Calculated properties

- Ru(CH2CHCHCH2)(ads) → Ru(CH2CHCHCH)(ads) + H(ads) on the Ru(10-11) surface: optB88-vdW//rev-vdW-DF2 (remark: this method puts whole depositions too far uphill) Δ_rE for separately adsorbed species -0.19 eV
- surface reaction Mo(CH2CHCH2)* + O* ⟶ Mo(CH2CCH2)* + OH* on the Mo(321) slab: r²SCAN+rVV10//rev-vdW-DF2 (remark: this method puts whole depositions too far uphill) Δ_rE for separately adsorbed species 0.66 eV